First-principles data

| Formula | Space group | Theory | Result |
|---|---|---|---|
| Ag2MgInS4 | I-4 | r²SCAN | product of resistivity and electron mean free path along the least favourable axis 33.0 ×10⁻¹⁶ Ω m² |
| Au3Mg3Sr | P6_3/m | r²SCAN | ΔHf -0.57 eV per atom |